Simulation summary

Compound; Case; Theory; Remark; Result
pristine Co(0001); "C atom (in C6H5S; bonded to H and 2 C) of reacted PhSH (split into C6H5S (on Co) and H (on Co)), 1.19 nm⁻² coverage"; RPBE ΔSCF on r2SCAN+rVV10 geometries; "its lab check passed, but had no case like this; other products may be lower"; binding energy Eb of the carbon 1s level with respect to the Fermi energy after calibration to one experimental line 284.61 eV
a-SiO2 with an OH site density of 4.1 sites/nm²; reaction O-H* + TiBr4 → O-TiBr3* + HBr, 1.45 nm² supercell, gas pressure 10 Pa; transition-state theory on r2SCAN+rVV10; "not checked against measurements; one patch of a glass that a learned potential made; the slab has a lower form"; "kB T² d ln k_des/dT for the gaseous product at 250 °C 0.27 eV; log10 of the pre-exponential factor for product desorption in s⁻¹ at 250 °C 15.1; 250 °C desorption rate constant of the gaseous product, as log10(k/s⁻¹) 12.6"